First-principles data

## α-O (space group C2/m)
HISS results
remark: doubtful
harmonic average of the effective mass of holes over crystal directions: 5.265 mₑ

## RuO₄ (space group C2/c), +2% biaxial strain in the (001) plane, other dimensions held
rev-vdW-DF2 results
remark: doubtful
harmonic average of the effective mass of holes over crystal directions: 3.079 mₑ

## 2H-MoTe₂ (space group P6₃/mmc), +1.5% biaxial strain in the (11-20) plane
rVV10 results
harmonic average of the effective mass of holes over crystal directions: 1.453 mₑ
total energy per atom referenced to zero strain: 3.061 meV per atom
mean biaxial stress (tension positive): 1.188 GPa

## CaCdNb₄O₁₂ (space group C2/m), -1.5% uniaxial strain along [010], other dimensions held
r2SCAN results
remark: doubtful
harmonic average of the effective mass of holes over crystal directions: 1.415 mₑ